Al3PSe2S in Cm by r2SCAN+rVV10 => density 3.81 g/cm³, cohesive energy 4.11 eV/atom, states at Fermi level 0.029 per eV per atom
Ni3AlO6 in R3 by r2SCANh => calculated band gap 1.14 eV
In2Te5 in C2/m by r2SCAN+rVV10 => calculated band gap 0.82 eV
Rb2TiW3O12 in R-3m by r²SCAN => density 5.95 g/cm³, energy above competing phases 16 meV/atom, cohesive energy 6.10 eV/atom